First-principles data

We ran MS1 on a neutral missing vanadium atom in GeO8SrV2 [P-3, no. 147] (36 atoms per supercell, pure elements as reference) (remark: doubtful: it includes the strain energy of another functional's geometry) and found that its defect formation energy is 11.29 eV.
We ran r2SCAN+D3(BJ) on a neutral missing hafnium atom (12-fold site) in HfS3TeZr [P2/m, no. 10] (24 atoms per supercell, pure elements as reference) (remark: doubtful: it includes the strain energy of another functional's geometry) and found that its defect formation energy is 5.98 eV.
When a neutral B interstitial in ScRhZn4 [F-43m] (24-atom cell, from the pure elements) is calculated with rev-vdW-DF2 (remark: doubtful: it includes the strain energy of another functional's geometry), the defect formation energy is 2.75 eV.
We ran DFT-PBEsol on a neutral missing fluorine atom in F6MnTi [R-3, no. 148] (32 atoms per supercell, pure elements as reference) and found that its defect formation energy is 5.15 eV.
When a neutral Al vacancy (next to 3 Ni and 3 Pt) in Pt2NiCuAl6 [P3m1] (30-atom cell, from the pure elements) is calculated with r2SCAN+SOC (remark: doubtful), the defect formation energy is 2.73 eV.
When a neutral missing ruthenium atom (next to 1 Ni, 5 Ru and 7 Ta) in NiRu6Ta5 [Immm, no. 71] (24 atoms per supercell, pure elements as reference) is calculated with r2SCAN+rVV10, the defect formation energy is 2.02 eV.
When a neutral missing silver atom in Ag2S5Sr2Zr [C2/m, no. 12] (30 atoms per supercell, pure elements as reference) is calculated with PET-OMat-S (machine-learned potential), the defect formation energy is 0.46 eV.
We ran r2SCAN+D3(BJ) on a neutral missing cadmium atom (site 1 of 2) in Cd3Mg2S5 [Imm2, no. 44] (30 atoms per supercell, pure elements as reference) and found that its defect formation energy is 4.82 eV.
We ran SCAN+rVV10 on neutral antisite copper on the magnesium sublattice in CuMgP [F-43m, no. 216] (24 atoms per supercell, pure elements as reference) and found that its defect formation energy is 1.36 eV.
When a neutral F interstitial in Ga5AlN6 [Pmm2] (48-atom cell, from the pure elements) is calculated with r2SCAN+D4, the defect formation energy is 1.03 eV.
We ran DFT-r2SCAN on a neutral interstitial boron atom in AgPd12Sn3 [P4/mmm, no. 123] (32 atoms per supercell, pure elements as reference) and found that its defect formation energy is -0.41 eV.
We ran DFT (LDA) on a neutral missing fluorine atom in F6GaNb [P312, no. 149] (24 atoms per supercell, pure elements as reference) (remark: doubtful: it includes the strain energy of another functional's geometry) and found that its defect formation energy is 5.38 eV.
When a neutral missing scandium atom in Ga3Pt3Sc [R-3, no. 148] (28 atoms per supercell, pure elements as reference) is calculated with PET-OMat-S (machine-learned potential), the defect formation energy is 3.04 eV.
When neutral antisite palladium on the antimony sublattice in Pd5SbTi [P4/mmm, no. 123] (28 atoms per supercell, pure elements as reference) is calculated with r2SCAN+D3(BJ) (remark: doubtful: it includes the strain energy of another functional's geometry), the defect formation energy is 0.67 eV.
When a neutral C vacancy (next to 6 Hf) in Hf3MoC2Si2 [P3m1] (32-atom cell, from the pure elements) is calculated with DFT-r2SCAN, the defect formation energy is 3.39 eV.
We ran DFT-r2SCAN on neutral antisite arsenic on the phosphorus sublattice (site 4 of 6) in AlAsGa3P3 [Pmm2, no. 25] (32 atoms per supercell, pure elements as reference) and found that its defect formation energy is 0.21 eV.
We ran DFT-r2SCAN on a neutral missing indium atom (site 1 of 4) in AsGa2In4P5 [Cm, no. 8] (36 atoms per supercell, pure elements as reference) and found that its defect formation energy is 3.95 eV.
We ran optB88-vdW on a neutral interstitial hydrogen atom in RuTi2Zn [P4/mmm, no. 123] (32 atoms per supercell, pure elements as reference) (remark: doubtful: it includes the strain energy of another functional's geometry) and found that its defect formation energy is 0.29 eV.
We ran DFT (LDA) on a neutral Ta-on-Ru antisite in Ta2RuAl3 [P63/mmc] (36-atom cell, from the pure elements) (remark: doubtful: it includes the strain energy of another functional's geometry) and found that its defect formation energy is 1.88 eV.
When a neutral missing gold atom in A15 AuNb3 (in the gold-rich limit, using a cell of 32 atoms) is calculated with DFT-PBEsol, the defect formation energy is 3.75 eV.
When neutral antisite scandium on the yttrium sublattice (site 2 of 2) in O9Sc4Y2 [Cm, no. 8] (30 atoms per supercell, pure elements as reference) is calculated with r2SCAN+D3(BJ)-ATM (remark: doubtful: it includes the strain energy of another functional's geometry), the defect formation energy is 0.18 eV.
We ran r2SCAN+D3(BJ)-ATM on a neutral interstitial oxygen atom in CdSe7Zn6 [R3m, no. 160] (42 atoms per supercell, pure elements as reference) (remark: doubtful: it includes the strain energy of another functional's geometry) and found that its defect formation energy is 0.03 eV.
We ran vdW-DF2 on a neutral missing selenium atom (site 2 of 7) in Hf4SSe7 [P3m1, no. 156] (36 atoms per supercell, pure elements as reference) and found that its defect formation energy is 3.50 eV.
We ran PET-OMat-S+D3(BJ) (machine-learned potential) on a neutral Ti vacancy in CsTiTe2 [C2/c] (32-atom cell, from the pure elements) and found that its defect formation energy is 1.11 eV.
When neutral antisite vanadium on the phosphorus sublattice (9-fold site) in HfP4V6 [P-6m2, no. 187] (33 atoms per supercell, pure elements as reference) is calculated with DFT-HSE06 (remark: doubtful: it includes the strain energy of another functional's geometry), the defect formation energy is 4.55 eV.
When a neutral Hf vacancy in HfCuAl5 [P4/mmm] (28-atom cell, from the pure elements) is calculated with DFT-r2SCAN, the defect formation energy is 1.07 eV.
When a neutral missing molybdenum atom in MoTa3 [P-1, no. 2] (in the tantalum-rich limit, using a cell of 32 atoms) is calculated with DFT-HSE06 (remark: doubtful: it includes the strain energy of another functional's geometry), the defect formation energy is 3.75 eV.
When a neutral missing niobium atom in Al5Co4Nb [P4/mmm, no. 123] (40 atoms per supercell, pure elements as reference) is calculated with mBEEF (remark: doubtful: it includes the strain energy of another functional's geometry), the defect formation energy is 1.93 eV.
We ran DFT-HSE06 on a neutral missing mercury atom in F6HgRh [R-3, no. 148] (32 atoms per supercell, pure elements as reference) (remark: doubtful: it includes the strain energy of another functional's geometry) and found that its defect formation energy is 4.33 eV.
When a neutral He interstitial in Si [P21/m] (36-atom cell, from the pure elements) is calculated with DFT-r2SCAN, the defect formation energy is 0.24 eV.
When a neutral missing oxygen atom (site 1 of 6) in NbO5Ta [C2, no. 5] (28 atoms per supercell, pure elements as reference) is calculated with DFT-PBEsol, the defect formation energy is 6.50 eV.
When a neutral missing antimony atom in Cs2Sb2Ti [Ibam, no. 72] (30 atoms per supercell, pure elements as reference) is calculated with r2SCAN+rVV10 (remark: doubtful: it includes the strain energy of another functional's geometry), the defect formation energy is 2.78 eV.